At the LDA level, C3H5As3O8 (space group Cmc21) shows a volume of 10.7 Å³ per atom.